Relaxed structures from a DFT study of the etch step (*O)3Si(OSi(CH3)3) + H2O(g) → (*O)2Si(OH)(OSi(CH3)3) + *OH (H2O breaking the Si-O back bond) on amorphous SiO2 with 2.1 OSiMe3 and 2.1 OH per nm²

They can include metastable forms, forms that only their symmetry keeps from distorting, and reference structures, such as a clean host or a free molecule. Many lattices were held, and may come from another functional. Learned potentials proposed many of the starting structures, and made any amorphous part.

A slab (9 C, 36 H, 60 O and 32 Si atoms), relaxed in r2SCAN+rVV10 with the first 34 atoms held:
137
Lattice="12.0481 0 0 -0.1842 12.0409 0 0 0 30" pbc="T T F"
H 6.495 8.504 6
H 1.397 2.37 6.221
H 5.891 4.253 6.189
H 11.44 11.547 6.235
O 0.269 11.591 6.618
O 0.771 2.226 6.933
O 8.161 3.645 7.092
H 10.633 4.226 7.212
Si 6.606 3.958 7.436
Si 6.571 8.685 7.449
Si 0.771 0.764 7.654
O 7.192 10.182 7.744
H 2.94 4.14 7.884
Si 9.444 3.98 8.027
O 5.941 2.668 8.148
O 7.549 7.546 8.092
O 5.076 8.57 8.086
O 2.237 0.405 8.21
O 6.488 5.182 8.481
O 9.145 0.083 8.704
O 11.695 0.874 8.784
O 9.067 5.368 8.81
O 3.884 10.753 8.875
O 9.703 2.679 8.951
Si 7.654 6.183 8.968
Si 7.948 10.878 9.001
Si 3.326 0.06 9.346
Si 10.2 1.178 9.301
Si 4.285 9.267 9.312
O 8.806 9.659 9.647
O 2.968 8.441 9.835
O 6.863 11.426 10.101
O 5.329 9.28 10.562
O 2.308 11.819 10.685
Si 3.015 4.296 9.331
O 3.02 5.893 9.454
O 4.474 1.161 9.66
Si 5.365 2.514 9.666
O 4.384 3.744 9.994
O 1.806 3.6 10.161
O 7.319 6.438 10.53
Si 2.855 7.018 10.571
O 6.54 2.612 10.796
O 10.338 1.091 10.908
Si 9.203 9.473 11.211
O 1.413 6.784 11.275
O 10.683 10.023 11.47
O 11.739 3.255 11.569
O 4.143 7.022 11.573
Si 1.308 3.317 11.682
O 9.013 7.963 11.72
Si 7.102 11.477 11.701
O 9.046 3.163 11.79
Si 10.459 2.347 11.94
Si 4.967 8.395 11.91
Si 7.608 2.43 12.003
Si 7.668 7.079 11.967
Si 2.012 0.294 12.14
O 7.939 0.849 12.081
O 8.176 10.351 12.105
O 1.984 1.929 12.224
O 0.319 11.837 12.368
O 6.412 7.988 12.505
O 1.699 4.582 12.653
Si 1.168 6.128 12.747
O 5.844 11.27 12.695
O 3.96 9.244 12.846
Si 11.408 10.62 12.785
O 7.966 6.008 13.122
O 11.701 6.164 13.326
O 0.243 9.378 13.324
O 2.761 11.623 13.266
O 10.722 1.824 13.438
O 7.093 2.777 13.503
O 1.945 7.196 13.714
O 10.306 11.246 13.826
Si 3.36 10.269 13.947
Si 1.144 8.487 14.34
H 7.965 10.26 14.322
Si 5.947 11.226 14.342
Si 10.282 0.697 14.506
H 4.266 3.384 14.735
Si 8.307 6.248 14.711
Si 7.33 1.851 14.835
O 9.717 7.063 14.797
O 7.143 10.242 14.833
O 6.208 0.696 14.876
O 8.742 1.055 14.891
H 5.23 4.864 14.878
Si 11.245 6.565 14.862
O 2.269 9.509 14.88
O 4.567 10.658 14.935
H 6.993 8.02 15.212
C 4.639 4.133 15.441
O 7.134 7.092 15.442
O 0.097 7.845 15.388
O 8.592 4.863 15.452
H 7.938 4.2 15.729
O 11.174 0.745 15.834
H 3.774 4.668 15.846
O 11.529 5.329 15.827
O 7.079 2.793 16.123
H 10.52 9.669 16.222
H 0.465 2.636 16.72
Si 5.643 3.375 16.812
H 1.869 3.701 16.826
H 9.052 10.499 16.764
H 1.253 10.939 16.786
H 4.455 1.204 16.885
C 10.103 10.305 17.008
Si 11.06 11.885 17.241
C 0.924 3.435 17.31
Si 11.847 4.912 17.399
H 6.647 5.511 17.549
H 1.562 0.436 17.648
C 4.764 1.953 17.619
C 0.806 11.547 17.578
H 9.711 3.714 17.74
H 1.583 6.604 17.749
H 10.115 9.722 17.936
C 6.185 4.652 18.043
H 3.866 2.31 18.134
C 10.236 4.529 18.244
H 9.577 5.403 18.223
C 0.647 6.337 18.249
H 9.436 1.118 18.346
H 1.157 3.039 18.304
H 0.016 7.23 18.259
H 5.4 1.46 18.361
H 0.932 11.004 18.52
C 10.466 0.846 18.6
H 5.325 5.02 18.612
H 11.017 1.769 18.79
H 6.905 4.235 18.753
H 10.392 4.245 19.289
H 0.882 6.081 19.287
H 10.439 0.272 19.532

A slab (9 C, 38 H, 61 O and 32 Si atoms), relaxed in r2SCAN+rVV10 with the first 34 atoms held:
140
Lattice="12.0481 0 0 -0.1842 12.0409 0 0 0 30" pbc="T T F"
H 6.495 8.504 6
H 1.397 2.37 6.221
H 5.891 4.253 6.189
H 11.44 11.547 6.235
O 0.269 11.591 6.618
O 0.771 2.226 6.933
O 8.161 3.645 7.092
H 10.633 4.226 7.212
Si 6.606 3.958 7.436
Si 6.571 8.685 7.449
Si 0.771 0.764 7.654
O 7.192 10.182 7.744
H 2.94 4.14 7.884
Si 9.444 3.98 8.027
O 5.941 2.668 8.148
O 7.549 7.546 8.092
O 5.076 8.57 8.086
O 2.237 0.405 8.21
O 6.488 5.182 8.481
O 9.145 0.083 8.704
O 11.695 0.874 8.784
O 9.067 5.368 8.81
O 3.884 10.753 8.875
O 9.703 2.679 8.951
Si 7.654 6.183 8.968
Si 7.948 10.878 9.001
Si 3.326 0.06 9.346
Si 10.2 1.178 9.301
Si 4.285 9.267 9.312
O 8.806 9.659 9.647
O 2.968 8.441 9.835
O 6.863 11.426 10.101
O 5.329 9.28 10.562
O 2.308 11.819 10.685
Si 3.014 4.299 9.335
O 2.996 5.894 9.474
O 4.476 1.166 9.665
Si 5.372 2.519 9.675
O 4.387 3.751 9.99
O 1.81 3.602 10.174
O 7.352 6.408 10.551
Si 2.845 7.026 10.588
O 6.543 2.642 10.817
O 10.329 1.053 10.897
Si 9.204 9.473 11.211
O 1.407 6.804 11.311
O 10.699 9.992 11.451
O 11.73 3.233 11.553
O 4.133 7.03 11.586
Si 1.296 3.311 11.686
O 9.016 7.965 11.727
Si 7.106 11.484 11.699
O 9.081 3.146 11.828
Si 10.481 2.288 11.934
Si 4.963 8.403 11.912
Si 7.615 2.437 12.026
Si 7.67 7.085 11.987
Si 2.017 0.292 12.14
O 7.939 0.861 12.056
O 8.194 10.371 12.101
O 1.975 1.927 12.231
O 0.332 11.81 12.341
O 6.415 8.011 12.473
O 1.631 4.58 12.674
O 5.844 11.303 12.693
Si 1.132 6.136 12.771
Si 11.456 10.567 12.754
O 3.964 9.255 12.852
O 7.944 6.099 13.235
O 0.336 9.335 13.238
O 11.651 6.217 13.34
O 2.766 11.632 13.271
O 10.818 1.694 13.384
O 7.168 2.799 13.543
H 9.48 4.141 13.778
O 1.933 7.15 13.777
O 10.383 11.14 13.851
Si 3.379 10.286 13.954
Si 1.174 8.492 14.341
Si 5.946 11.323 14.341
Si 10.332 0.613 14.474
H 8.055 10.583 14.479
O 9.58 3.783 14.672
O 8.763 0.888 14.767
Si 8.107 6.578 14.823
O 7.181 10.385 14.841
O 6.211 0.79 14.862
Si 7.444 1.849 14.862
Si 11.204 6.654 14.875
O 9.668 7.083 14.905
O 2.293 9.514 14.891
O 4.589 10.699 14.93
H 10.426 4.113 15.02
H 7.152 8.669 15.036
O 7.096 7.729 15.275
O 0.062 7.93 15.376
H 8.278 4.559 15.646
H 4.453 3.495 15.716
O 11.191 0.726 15.819
O 7.793 5.381 15.842
O 11.532 5.394 15.826
O 7.393 2.658 16.234
H 5.265 4.986 16.234
H 1.868 3.534 16.295
H 10.425 9.725 16.337
H 0.376 2.649 16.621
C 4.879 4.023 16.577
H 8.981 10.585 16.901
H 1.194 10.895 16.936
C 1.057 3.407 17.019
H 2.166 6.481 17.029
C 10.036 10.384 17.119
H 4.972 0.872 17.261
H 4.065 4.207 17.287
Si 0.185 5.018 17.302
Si 11.029 11.95 17.278
Si 6.222 3.02 17.377
H 1.546 0.458 17.656
C 0.76 11.585 17.665
C 1.383 6.353 17.783
H 1.497 3.017 17.943
H 0.889 7.318 17.922
C 5.529 1.416 18.029
H 10.066 9.823 18.06
H 9.456 1.371 18.195
H 10.08 4.167 18.15
H 6.321 0.756 18.399
H 7.507 4.878 18.359
C 10.44 1.034 18.541
C 10.83 4.878 18.51
H 10.328 5.843 18.636
H 11.051 1.922 18.724
C 7.081 3.945 18.737
H 1.877 6.09 18.725
H 0.862 11.128 18.654
H 4.847 1.61 18.864
H 7.887 3.349 19.176
H 10.302 0.52 19.497
H 6.378 4.19 19.539
H 11.164 4.543 19.497

A slab (9 C, 38 H, 61 O and 32 Si atoms), relaxed in r2SCAN+rVV10 with the first 34 atoms held:
140
Lattice="12.0481 0 0 -0.1842 12.0409 0 0 0 30" pbc="T T F"
H 6.495 8.504 6
H 1.397 2.37 6.221
H 5.891 4.253 6.189
H 11.44 11.547 6.235
O 0.269 11.591 6.618
O 0.771 2.226 6.933
O 8.161 3.645 7.092
H 10.633 4.226 7.212
Si 6.606 3.958 7.436
Si 6.571 8.685 7.449
Si 0.771 0.764 7.654
O 7.192 10.182 7.744
H 2.94 4.14 7.884
Si 9.444 3.98 8.027
O 5.941 2.668 8.148
O 7.549 7.546 8.092
O 5.076 8.57 8.086
O 2.237 0.405 8.21
O 6.488 5.182 8.481
O 9.145 0.083 8.704
O 11.695 0.874 8.784
O 9.067 5.368 8.81
O 3.884 10.753 8.875
O 9.703 2.679 8.951
Si 7.654 6.183 8.968
Si 7.948 10.878 9.001
Si 3.326 0.06 9.346
Si 10.2 1.178 9.301
Si 4.285 9.267 9.312
O 8.806 9.659 9.647
O 2.968 8.441 9.835
O 6.863 11.426 10.101
O 5.329 9.28 10.562
O 2.308 11.819 10.685
Si 3 4.288 9.333
O 2.952 5.88 9.482
O 4.462 1.168 9.656
Si 5.348 2.52 9.655
O 4.385 3.762 9.984
O 1.816 3.549 10.154
O 7.377 6.423 10.551
Si 2.893 7.024 10.591
O 6.519 2.601 10.778
O 10.28 1.056 10.907
Si 9.201 9.503 11.209
O 11.7 3.178 11.435
O 1.501 6.915 11.37
O 4.232 6.984 11.52
O 10.657 10.096 11.484
Si 1.249 3.281 11.653
O 9.087 7.975 11.705
Si 7.072 11.47 11.709
O 8.999 3.163 11.755
Si 10.41 2.347 11.895
Si 5.021 8.363 11.896
Si 7.571 2.425 11.989
Si 7.743 7.083 11.979
Si 1.995 0.265 12.147
O 7.898 0.845 12.104
O 8.137 10.33 12.104
O 1.932 1.903 12.235
H 10.76 6.7 12.409
O 0.323 11.779 12.444
O 11.327 5.922 12.488
O 6.469 7.968 12.499
O 1.516 4.578 12.617
Si 0.876 6.093 12.625
O 5.811 11.269 12.703
O 3.991 9.158 12.849
Si 11.318 10.644 12.857
O 8.155 6.092 13.176
O 2.762 11.557 13.233
O 10.685 1.889 13.41
O 7.025 2.81 13.467
O -0.057 9.328 13.496
O 10.212 11.333 13.847
O 1.279 7.009 13.908
Si 3.321 10.183 13.91
Si 5.879 11.248 14.356
Si 10.224 0.793 14.497
Si 0.881 8.469 14.502
H 7.951 10.386 14.474
O 2.199 9.381 14.749
Si 7.255 1.9 14.81
H 4.312 3.502 14.8
Si 8.437 6.336 14.775
O 6.138 0.733 14.873
O 8.681 1.135 14.87
O 7.082 10.295 14.888
O 4.503 10.628 14.919
O 9.753 7.282 14.982
H 5.066 5.073 15.122
H 6.953 7.937 15.319
O 8.802 4.933 15.495
O 7.13 7 15.471
C 4.577 4.213 15.59
H 8.124 4.269 15.725
O 11.128 0.887 15.809
O 0.053 8.229 15.862
H 3.642 4.568 16.037
O 7.069 2.886 16.075
H 10.778 5.043 16.125
Si 10.857 7.23 16.198
O 11.443 5.717 16.327
Si 5.678 3.441 16.87
H 4.496 1.261 16.979
H 9.489 10.59 17.3
H 8.35 11.947 17.267
Si 10.874 0.721 17.447
H 6.761 5.534 17.615
O 10.19 7.754 17.567
C 4.877 1.986 17.703
H 9.541 2.788 17.651
H 0.44 11.103 17.745
C 9.277 11.581 17.718
H 1.251 0.706 17.91
H 11.262 3.127 17.903
C 10.461 2.409 18.11
C 6.298 4.673 18.106
C 0.407 0.054 18.154
H 4.037 2.322 18.319
H 5.584 1.469 18.359
H 5.471 5.047 18.718
H 0.677 6.332 18.721
H 7.033 4.221 18.778
H 9.09 11.442 18.787
H 0.906 8.07 18.959
H 9.869 5.086 19.054
H 10.304 2.388 19.193
Si 10.562 7.455 19.16
H 0.173 12.005 19.243
C 0.352 7.194 19.312
H 8.541 6.111 19.612
C 9.619 5.942 19.689
H 10.622 9.823 19.883
H 8.98 9.172 19.985
C 10.036 8.939 20.148
H 0.639 7.015 20.353
H 9.844 5.668 20.725
H 10.176 8.753 21.218

A slab (9 C, 38 H, 61 O and 32 Si atoms), relaxed in r2SCAN+rVV10 with the first 34 atoms held:
140
Lattice="12.0481 0 0 -0.1842 12.0409 0 0 0 30" pbc="T T F"
H 6.495 8.504 6
H 1.397 2.37 6.221
H 5.891 4.253 6.189
H 11.44 11.547 6.235
O 0.269 11.591 6.618
O 0.771 2.226 6.933
O 8.161 3.645 7.092
H 10.633 4.226 7.212
Si 6.606 3.958 7.436
Si 6.571 8.685 7.449
Si 0.771 0.764 7.654
O 7.192 10.182 7.744
H 2.94 4.14 7.884
Si 9.444 3.98 8.027
O 5.941 2.668 8.148
O 7.549 7.546 8.092
O 5.076 8.57 8.086
O 2.237 0.405 8.21
O 6.488 5.182 8.481
O 9.145 0.083 8.704
O 11.695 0.874 8.784
O 9.067 5.368 8.81
O 3.884 10.753 8.875
O 9.703 2.679 8.951
Si 7.654 6.183 8.968
Si 7.948 10.878 9.001
Si 3.326 0.06 9.346
Si 10.2 1.178 9.301
Si 4.285 9.267 9.312
O 8.806 9.659 9.647
O 2.968 8.441 9.835
O 6.863 11.426 10.101
O 5.329 9.28 10.562
O 2.308 11.819 10.685
Si 3.012 4.296 9.331
O 3.012 5.892 9.455
O 4.475 1.162 9.662
Si 5.366 2.516 9.67
O 4.383 3.747 9.991
O 1.803 3.598 10.162
O 7.317 6.429 10.532
Si 2.853 7.018 10.572
O 6.535 2.625 10.81
O 10.337 1.087 10.907
Si 9.204 9.469 11.21
O 1.414 6.786 11.283
O 10.693 10 11.455
O 11.739 3.249 11.577
O 4.144 7.021 11.57
Si 1.307 3.314 11.684
O 9.004 7.96 11.722
Si 7.105 11.478 11.7
O 9.051 3.162 11.798
Si 10.461 2.338 11.944
Si 4.962 8.397 11.908
Si 7.61 2.434 12.014
Si 7.657 7.081 11.966
Si 2.013 0.293 12.14
O 7.933 0.854 12.077
O 8.187 10.359 12.102
O 1.984 1.926 12.225
O 0.321 11.83 12.357
O 6.408 7.999 12.499
O 1.699 4.578 12.654
O 5.848 11.269 12.696
Si 1.169 6.126 12.752
O 3.954 9.247 12.84
Si 11.427 10.596 12.765
O 7.932 6.021 13.146
O 11.702 6.168 13.327
O 0.28 9.361 13.289
O 2.761 11.623 13.268
O 10.726 1.803 13.44
O 7.126 2.781 13.528
O 1.956 7.178 13.727
O 10.322 11.21 13.809
Si 3.361 10.269 13.947
Si 1.157 8.48 14.335
Si 5.946 11.236 14.342
H 8.002 10.341 14.399
Si 10.293 0.657 14.493
Si 8.268 6.36 14.715
Si 7.357 1.828 14.845
O 9.717 7.095 14.761
O 7.144 10.251 14.837
O 6.204 0.705 14.878
O 8.742 0.981 14.853
Si 11.236 6.583 14.861
O 2.276 9.504 14.88
O 4.572 10.653 14.931
H 7.053 8.245 15.109
O 7.157 7.324 15.395
O 0.093 7.86 15.376
O 8.449 5.038 15.603
H 4.606 4.294 15.732
H 7.848 4.278 15.683
O 11.171 0.701 15.829
H 1.977 3.651 15.766
O 11.472 5.355 15.845
O 7.196 2.758 16.146
H 10.409 9.647 16.118
H 0.643 2.565 16.188
C 1.292 3.359 16.57
H 5.654 5.443 16.581
C 5.054 4.535 16.702
H 1.244 10.849 16.703
H 4.393 1.363 16.781
H 8.997 10.498 16.77
H 2.183 6.448 16.967
C 10.05 10.256 16.952
Si 0.305 4.825 17.151
Si 11.057 11.799 17.214
Si 6.061 3.115 17.349
H 1.897 2.941 17.382
H 4.236 4.772 17.39
H 8.907 5.995 17.389
H 8.189 7.313 17.539
C 0.802 11.431 17.517
H 1.562 0.316 17.615
C 4.998 1.62 17.655
C 1.444 6.181 17.729
H 10.085 9.62 17.844
H 5.59 0.74 17.923
O 8.83 6.75 17.99
H 0.885 7.086 17.986
H 10.354 3.725 18.097
H 9.512 1.105 18.354
H 0.932 10.856 18.44
H 4.317 1.826 18.488
C 11.13 4.396 18.48
C 10.516 0.748 18.608
H 1.99 5.86 18.623
H 7.651 4.47 18.688
H 11.128 1.62 18.848
H 10.638 5.3 18.85
C 7.035 3.581 18.855
H 7.691 2.766 19.178
H 11.61 3.905 19.332
H 10.432 0.136 19.511
H 6.358 3.807 19.686

A slab (9 C, 38 H, 61 O and 32 Si atoms), relaxed in r2SCAN+rVV10 with the first 34 atoms held:
140
Lattice="12.0481 0 0 -0.1842 12.0409 0 0 0 30" pbc="T T F"
H 6.495 8.504 6
H 1.397 2.37 6.221
H 5.891 4.253 6.189
H 11.44 11.547 6.235
O 0.269 11.591 6.618
O 0.771 2.226 6.933
O 8.161 3.645 7.092
H 10.633 4.226 7.212
Si 6.606 3.958 7.436
Si 6.571 8.685 7.449
Si 0.771 0.764 7.654
O 7.192 10.182 7.744
H 2.94 4.14 7.884
Si 9.444 3.98 8.027
O 5.941 2.668 8.148
O 7.549 7.546 8.092
O 5.076 8.57 8.086
O 2.237 0.405 8.21
O 6.488 5.182 8.481
O 9.145 0.083 8.704
O 11.695 0.874 8.784
O 9.067 5.368 8.81
O 3.884 10.753 8.875
O 9.703 2.679 8.951
Si 7.654 6.183 8.968
Si 7.948 10.878 9.001
Si 3.326 0.06 9.346
Si 10.2 1.178 9.301
Si 4.285 9.267 9.312
O 8.806 9.659 9.647
O 2.968 8.441 9.835
O 6.863 11.426 10.101
O 5.329 9.28 10.562
O 2.308 11.819 10.685
Si 3.014 4.295 9.331
O 3.016 5.892 9.453
O 4.474 1.161 9.66
Si 5.365 2.514 9.668
O 4.384 3.746 9.992
O 1.805 3.597 10.159
O 7.313 6.438 10.528
Si 2.854 7.017 10.571
O 6.535 2.614 10.806
O 10.335 1.09 10.907
Si 9.204 9.472 11.21
O 1.412 6.785 11.276
O 10.685 10.018 11.471
O 11.736 3.254 11.565
O 4.144 7.021 11.57
Si 1.305 3.315 11.679
O 9.008 7.962 11.718
Si 7.102 11.476 11.701
O 9.043 3.163 11.791
Si 10.456 2.347 11.937
Si 4.963 8.396 11.909
Si 7.606 2.429 12.013
Si 7.661 7.082 11.962
Si 2.013 0.293 12.14
O 7.935 0.848 12.083
O 8.181 10.354 12.105
O 1.981 1.927 12.222
O 0.321 11.832 12.367
O 6.41 7.994 12.505
O 1.696 4.579 12.649
Si 1.166 6.126 12.746
O 5.846 11.261 12.696
O 3.954 9.244 12.842
Si 11.414 10.611 12.785
O 7.947 6.009 13.121
O 11.698 6.164 13.321
O 0.25 9.369 13.317
O 2.762 11.622 13.268
O 10.72 1.822 13.434
O 7.106 2.772 13.521
O 1.946 7.188 13.716
O 10.317 11.236 13.833
Si 3.358 10.266 13.948
Si 1.145 8.478 14.34
H 7.981 10.28 14.341
Si 5.95 11.217 14.343
Si 10.295 0.692 14.504
Si 8.295 6.278 14.7
Si 7.344 1.836 14.848
O 9.711 7.076 14.769
O 7.147 10.227 14.83
O 6.219 0.685 14.878
O 8.753 1.031 14.891
Si 11.235 6.564 14.857
O 2.268 9.504 14.879
O 4.571 10.646 14.933
H 4.367 3.888 15.107
H 6.983 8.094 15.087
O 7.14 7.191 15.402
O 0.092 7.84 15.384
O 8.526 4.925 15.503
H 5.384 5.251 15.611
H 7.887 4.224 15.713
O 11.205 0.761 15.817
O 11.488 5.324 15.818
C 4.787 4.409 15.974
O 7.118 2.767 16.143
H 10.666 9.658 16.315
H 3.952 4.834 16.541
H 0.535 2.655 16.628
H 4.343 1.282 16.715
H 1.896 3.777 16.677
H 1.389 11.001 16.689
H 9.205 10.496 16.893
Si 5.785 3.273 17.057
C 10.269 10.322 17.088
C 0.992 3.462 17.207
H 7.897 7.404 17.223
Si 11.204 11.932 17.229
H 1.704 0.556 17.438
Si 11.856 4.887 17.379
C 0.974 11.65 17.465
C 4.798 1.786 17.571
H 9.75 3.64 17.709
H 1.534 6.646 17.714
H 9.077 8.24 17.676
O 8.535 7.491 17.947
H 5.413 1.053 18.103
H 10.352 9.807 18.053
H 3.993 2.095 18.246
H 1.296 3.06 18.179
C 10.279 4.435 18.24
H 7.112 5.025 18.197
C 0.627 6.325 18.234
H 9.624 5.312 18.274
H -0.048 7.185 18.288
H 9.617 1.142 18.418
H 1.176 11.177 18.431
C 6.507 4.168 18.508
C 10.658 0.874 18.624
H 11.208 1.8 18.804
H 7.149 3.511 19.102
H 5.713 4.541 19.163
H 10.461 4.102 19.267
H 0.903 6.056 19.259
H 10.674 0.288 19.549

A slab (9 C, 38 H, 61 O and 32 Si atoms), relaxed in r2SCAN+rVV10 with the first 34 atoms held:
140
Lattice="12.0481 0 0 -0.1842 12.0409 0 0 0 30" pbc="T T F"
H 6.495 8.504 6
H 1.397 2.37 6.221
H 5.891 4.253 6.189
H 11.44 11.547 6.235
O 0.269 11.591 6.618
O 0.771 2.226 6.933
O 8.161 3.645 7.092
H 10.633 4.226 7.212
Si 6.606 3.958 7.436
Si 6.571 8.685 7.449
Si 0.771 0.764 7.654
O 7.192 10.182 7.744
H 2.94 4.14 7.884
Si 9.444 3.98 8.027
O 5.941 2.668 8.148
O 7.549 7.546 8.092
O 5.076 8.57 8.086
O 2.237 0.405 8.21
O 6.488 5.182 8.481
O 9.145 0.083 8.704
O 11.695 0.874 8.784
O 9.067 5.368 8.81
O 3.884 10.753 8.875
O 9.703 2.679 8.951
Si 7.654 6.183 8.968
Si 7.948 10.878 9.001
Si 3.326 0.06 9.346
Si 10.2 1.178 9.301
Si 4.285 9.267 9.312
O 8.806 9.659 9.647
O 2.968 8.441 9.835
O 6.863 11.426 10.101
O 5.329 9.28 10.562
O 2.308 11.819 10.685
Si 3.006 4.301 9.336
O 2.981 5.895 9.479
O 4.473 1.168 9.665
Si 5.37 2.522 9.68
O 4.381 3.753 9.987
O 1.8 3.604 10.174
O 7.343 6.43 10.54
Si 2.845 7.028 10.594
O 6.521 2.642 10.845
O 10.335 1.062 10.901
Si 9.22 9.476 11.203
O 1.416 6.806 11.337
O 10.721 9.995 11.41
O 11.735 3.233 11.587
O 4.143 7.027 11.582
Si 1.304 3.316 11.693
O 9.025 7.972 11.726
Si 7.114 11.477 11.698
O 9.059 3.152 11.796
Si 10.456 2.313 11.924
Si 4.967 8.404 11.912
Si 7.609 2.44 12.047
Si 7.675 7.093 11.977
Si 2.028 0.302 12.14
O 7.926 0.859 12.065
O 8.221 10.382 12.097
O 1.993 1.936 12.234
O 0.332 11.843 12.342
O 6.421 8.019 12.48
O 1.661 4.578 12.682
Si 11.475 10.571 12.714
O 5.856 11.248 12.686
Si 1.156 6.132 12.799
O 3.945 9.248 12.841
O 7.954 6.073 13.183
O 0.371 9.346 13.182
O 2.776 11.638 13.268
O 10.728 1.749 13.415
O 11.689 6.175 13.401
O 7.21 2.77 13.588
O 1.943 7.164 13.799
O 10.382 11.131 13.795
Si 3.375 10.283 13.947
Si 1.172 8.517 14.324
Si 5.957 11.247 14.333
H 8.034 10.423 14.422
Si 10.325 0.572 14.469
H 10.392 3.161 14.585
O 6.211 0.717 14.842
O 8.764 0.831 14.801
Si 8.145 6.45 14.782
O 7.17 10.28 14.83
Si 7.433 1.779 14.888
Si 11.229 6.668 14.913
O 9.678 7.027 14.898
O 2.279 9.538 14.889
O 4.591 10.652 14.928
H 7.111 8.476 15.082
O 7.092 7.535 15.317
O 0.033 8.002 15.349
O 9.962 3.494 15.385
H 4.544 3.585 15.53
H 8.519 4.405 15.559
H 10.58 4.165 15.729
O 7.927 5.17 15.711
O 11.251 0.664 15.767
O 11.611 5.522 15.984
H 1.905 3.515 16.059
H 5.392 5.051 16.059
O 7.356 2.549 16.274
C 4.939 4.119 16.402
H 10.27 9.79 16.514
H 2.528 6.461 16.584
H 0.43 2.763 16.675
C 1.228 3.472 16.918
H 8.854 10.783 16.906
H 4.089 4.363 17.047
H 1.064 10.844 17.143
H 4.782 1.014 17.212
C 9.876 10.535 17.214
Si 11.143 0.006 17.3
Si 6.168 3.072 17.323
Si 0.542 5.156 17.299
C 1.889 6.422 17.471
H 1.486 7.423 17.646
H 1.485 0.441 17.76
H 1.794 3.068 17.763
C 0.643 11.609 17.803
H 9.496 1.721 17.928
C 5.318 1.554 17.998
H 9.807 10.055 18.196
H 7.542 4.874 18.272
H 2.531 6.169 18.322
H 6.036 0.86 18.448
C 10.383 1.293 18.407
H 11.079 2.111 18.612
H 10.593 4.501 18.599
C 7.031 3.998 18.679
H 4.594 1.825 18.773
C 11.459 5.148 18.772
H 0.671 11.219 18.826
H 11.081 6.155 18.977
H 7.771 3.364 19.178
H 10.08 0.865 19.368
H 6.32 4.337 19.439
H 11.968 4.792 19.673

A slab (9 C, 38 H, 61 O and 32 Si atoms), relaxed in r2SCAN+rVV10 with the first 34 atoms held:
140
Lattice="12.0481 0 0 -0.1842 12.0409 0 0 0 30" pbc="T T F"
H 6.495 8.504 6
H 1.397 2.37 6.221
H 5.891 4.253 6.189
H 11.44 11.547 6.236
O 0.269 11.591 6.618
O 0.771 2.226 6.933
O 8.161 3.645 7.092
H 10.633 4.226 7.212
Si 6.606 3.958 7.436
Si 6.571 8.685 7.449
Si 0.771 0.764 7.654
O 7.192 10.182 7.744
H 2.94 4.14 7.884
Si 9.444 3.98 8.027
O 5.941 2.668 8.148
O 7.549 7.546 8.092
O 5.076 8.57 8.086
O 2.237 0.405 8.21
O 6.488 5.182 8.481
O 9.145 0.083 8.704
O 11.695 0.874 8.784
O 9.067 5.368 8.81
O 3.884 10.753 8.875
O 9.703 2.679 8.951
Si 7.654 6.183 8.968
Si 7.948 10.878 9.001
Si 3.326 0.06 9.346
Si 10.2 1.178 9.301
Si 4.285 9.267 9.312
O 8.806 9.659 9.647
O 2.968 8.441 9.835
O 6.863 11.426 10.101
O 5.329 9.28 10.562
O 2.308 11.819 10.685
Si 3.015 4.296 9.331
O 3.014 5.892 9.455
O 4.473 1.162 9.66
Si 5.365 2.514 9.667
O 4.386 3.747 9.992
O 1.808 3.594 10.158
O 7.317 6.44 10.528
Si 2.852 7.018 10.572
O 6.538 2.61 10.798
O 10.339 1.092 10.907
Si 9.203 9.474 11.211
O 1.409 6.783 11.277
O 10.681 10.028 11.478
O 11.741 3.257 11.563
O 4.142 7.021 11.572
Si 1.309 3.315 11.679
O 9.014 7.964 11.717
Si 7.102 11.478 11.701
O 9.044 3.166 11.782
Si 10.458 2.353 11.933
Si 4.967 8.393 11.909
Si 7.609 2.43 12.004
Si 7.668 7.081 11.963
Si 2.013 0.292 12.141
O 7.94 0.849 12.083
O 8.176 10.352 12.106
O 1.984 1.927 12.225
O 0.322 11.834 12.375
O 6.413 7.989 12.503
O 1.704 4.579 12.648
Si 1.168 6.123 12.749
O 5.845 11.265 12.694
O 3.961 9.242 12.844
Si 11.405 10.622 12.796
O 7.966 6.007 13.115
O 11.706 6.145 13.341
O 0.231 9.376 13.339
O 2.764 11.621 13.266
O 10.719 1.833 13.433
O 7.102 2.777 13.506
O 1.946 7.195 13.711
O 10.308 11.258 13.839
Si 3.363 10.266 13.946
Si 1.142 8.48 14.343
H 7.968 10.257 14.317
Si 5.952 11.222 14.341
Si 10.289 0.715 14.511
H 4.274 3.203 14.65
Si 8.303 6.248 14.705
Si 7.334 1.855 14.841
H 5.158 4.733 14.758
O 9.716 7.057 14.794
O 7.15 10.24 14.833
O 6.219 0.692 14.872
O 8.754 1.072 14.913
Si 11.243 6.552 14.874
O 2.27 9.505 14.876
O 4.57 10.655 14.934
H 6.999 8.029 15.206
C 4.584 4 15.334
O 8.571 4.857 15.438
O 7.131 7.098 15.432
O 0.102 7.829 15.393
H 7.908 4.214 15.741
H 3.676 4.501 15.684
O 11.202 0.784 15.825
O 11.504 5.321 15.851
O 7.054 2.793 16.127
H 10.636 9.676 16.231
H 1.409 11.06 16.578
H 0.67 2.764 16.842
Si 5.578 3.34 16.762
H 9.192 10.515 16.82
H 4.466 1.131 16.887
C 10.251 10.32 17.025
H 1.907 3.995 17.107
Si 11.212 11.903 17.201
C 0.983 11.615 17.418
H 1.706 0.523 17.502
C 0.957 3.602 17.484
Si 11.711 4.936 17.454
H 6.495 5.531 17.463
C 4.73 1.917 17.6
H 9.674 3.526 17.608
C 6.036 4.674 17.965
H 1.204 6.818 17.966
H 10.3 9.748 17.958
H 3.807 2.261 18.079
H 9.346 5.191 18.08
C 10.08 4.383 18.152
H 11.578 7.261 18.306
H 1.184 11.037 18.326
H 5.363 1.474 18.375
C 0.257 6.446 18.368
H 9.651 1.02 18.548
H 1.127 3.234 18.5
H 5.144 5.035 18.486
C 10.729 0.849 18.634
H 11.221 1.824 18.666
H 6.736 4.301 18.718
H 10.194 4.114 19.206
H 0.406 6.205 19.425
H 10.917 0.319 19.575
H 11.518 2.406 20.604
O 0.006 3.144 20.914
H 11.88 3.193 21.858
